The band of the Si-O stretch of OH bonded to Si (mixed with the motion of the slab's own bonds; bend of OH bonded to Si; the higher in wavenumber of 2 such; 5 modes per cell) at the reacting site after the step O-H* + HfCp2Cl2 → O-Hf(C5H5)2Cl* + HCl on α-cristobalite SiO2(101) with 4.9 single silanols per nm² (1.6 nm² cell) was studied in DFT-PBEsol (remark: the product may have lower forms), where its mean length of the stretching bonds equals 1.630 Å.

Within rev-vdW-DF2, the reaction ZrBr2* + H* → ZrBr* + HBr* on Al-terminated D023-ZrAl3(110) is found to have a Zr-Br distance in the transition state (breaking bond) of 4.26 Å, a Br-H distance in the transition state (forming bond) of 1.48 Å, a magnitude of the transition state's imaginary frequency (rigid slab) of 15 cm-1, a net Bader charge on the adsorbate in the transition state of 0.38 e and a zero-point correction to the forward barrier of -0.01 eV.

The ligand transfer Cl* + HBr → Br* + HCl, which hands Br to a top Hf atom (originally bonded to 4 O and 3 Cl) on Cl-terminated m-HfO2(-111) (9.2 Cl nm⁻²) (lateral cell area of 1.31 nm²) was studied in HSE06-D3(BJ)//r2SCAN+rVV10 (remark: not checked against measurements; a far lower form of the product probably exists; includes the strain of a crowded layer), where its reaction energy (from the separated reactants to the separated products) equals -0.03 eV, its reaction energy (from the separated reactants to the adsorbed products, before desorption) equals -0.31 eV and its desorption energy of the gaseous product equals 0.28 eV.

the aqueous [Sn(HSO4)(SO4)(OH)(H2O)3] complex (octahedral, singlet, ligand bound by 2 sulfuryl O, protonated at sulfuryl O; ligand, in any protonation state: sulfate) was studied in ωB97M-V/SMD//B3LYP-D4 with no outer waters, where its lowest Wiberg bond order from Sn to the ligand's sulfuryl O equals 0.44, its highest Wiberg bond order from Sn to the ligand's sulfuryl O equals 0.51, its Wiberg bond order from Sn to hydroxide equals 0.71, its lowest Wiberg bond order from Sn to water equals 0.36 and its highest Wiberg bond order from Sn to water equals 0.40.

Within r2SCAN with HSE06 band edges, a Mo substitutional on Al in ordered In0.25Al0.75P (space group P-43m) (alloy with an ordered atomic arrangement) (remark: less sure for a partly filled d or f shell; a charge may not be stable; the host's gap may be too narrow) is found to have a transition level above valence band (+2/+1) of 0.10 eV and a transition level below conduction band (+2/+1) of 2.30 eV.

a single Mo adatom at a close-packed step, with Cu in every second site of its edge, of Mo(110) was studied in RPBE (remark: the same calculation in r2SCAN+rVV10 missed its lab check on barriers; the adatom is metastable, as it's lower once it enters or rearranges the surface; the added element's arrangement is assumed), where its barrier for descending the step by exchange, from its upper edge equals 0.453 eV and its Ehrlich-Schwoebel barrier by exchange (descent saddle less terrace saddle) equals 0.340 eV.

Within r2SCAN+rVV10, the band of the C-H stretch of CH bonded to two C (4 modes per cell) at the reacting site after the step RuCp2 → Ru(C5H5)* + C5H5* on bare (111)-oriented Al (lateral cell size 1.1 nm²) (remark: such values missed their lab check in r2SCAN+rVV10; the product may have lower forms) is found to have a harmonic wavenumber (intensity-weighted mean) of 3202 cm-1, an anharmonic wavenumber (Morse estimate) of 3076 cm-1 and a harmonic wavenumber with D in place of H of 2377 cm-1.

gaseous MgF(NH2) (name: amidofluoromagnesium) was studied in binary-encounter-Bethe (BEB) theory on Hartree-Fock orbitals with an ωB97M-V threshold (remark: this method missed its lab check), where its peak total electron-impact ionization cross section equals 6.02 Å².

An N atom (in C8H25N4Ti; bonded to 2 C and Ti; one of 3 alike) of reacted Ti(NMe2)4 (turned into C8H25N4Ti (with H from the slab, on O)) on (0001)-oriented β-Si3N4 with surface concentrations of 6.0 × 10¹⁴ OH/cm² and 6.0 × 10¹⁴ NH/cm² (areal coverage of 0.67 per square nanometer) was studied in HSE06 ΔSCF on r2SCAN+rVV10 geometries (remark: its lab check passed, but had no case like this; the surface is metastable, as it has a lower form; other products may be lower), where its core-level N 1s binding energy (from the vacuum level of the adsorbate-free surface, calibrated to one measured line) equals 402.94 eV and its core-level N 1s binding-energy shift (relative to the substrate's own line) equals 0.04 eV.

Cd on Ga's site next to a vacancy of Ga in wurtzite GaN (space group P63mc) (net spin 2 μB at charge -2 and 1 μB at charge -3) was studied in HISS + one-dimensional multiphonon theory with HSE06 coupling (remark: the pair isn't bound at some charges; from an extrapolated curve; other routes probably dominate; such values missed their lab check badly, and real capture can be far faster), where its direct multiphonon capture cross-section at 300 K (hole capture at charge -3) equals 4.5e-24 cm².

layered hexagonal (held flat) ZnO with Be on 25% of the cation sites (clamped to the wurtzite phase's (0001) plane at 0% biaxial strain, one quasi-random Zn36Be12O48 cell) was studied in DFT-r2SCAN (remark: not checked against measurements), where its energy relative to the wurtzite film equals 223.8 meV per formula unit.

Within PBEsol on r2SCAN geometries, Ru in solid solution in dinickel silicide (space group Pnma) (chemical potentials bounded by the elemental phases or spontaneous vacancy formation, competing compounds not considered) (remark: not checked against measurements) is found to have an equilibrium activation energy of diffusion as an interstitial, from its most stable site (Ni-rich) of 4.96 eV and an equilibrium activation energy of diffusion as an interstitial, from its most stable site (Si-rich) of 5.90 eV.